Calculated properties

Crystal & Symmetry & Theory & G [GPa] & Tensile modulus [GPa] \\
\hline
Tb3GaTe2 & Immm & r2SCAN+rVV10 & 37 & 93 \\
CoInSc$_2$ & Fm$\bar{3}$m & r²SCAN & 47 & 120 \\
Zr2As3Se & P4/nmm & r²SCAN & 51 & 133 \\
LaO$_3$ & Cmcm & r2SCAN+rVV10 & 44 & 116 \\
Nb$_2$O$_4$Sr & Pbcm & r²SCAN & 80 & 207 \\
AuO$_{16}$Zr$_7$ & P1 & r²SCAN & 97 & 251 \\
Co$_2$Ga$_2$Hf$_4$In$_3$ & P2/m & r²SCAN & 62 & 156 \\
Bi$_7$CuO$_{32}$V$_8$ & P1 & r²SCAN & 34 & 88 \\
Ba$_2$O$_{11}$P$_2$SeZn$_2$ & P2$_1$/c & r²SCAN & 27 & 70 \\
Cu$_4$Se$_3$Tl & P4/mmm & GGA-PBEsol & 20 & 53 \\
GeNTi$_6$ & R$\bar{3}$m & r²SCAN & 70 & 182 \\
HfMnSb$_2$ & P$\bar{3}$m1 & GGA-PBEsol & 46 & 115 \\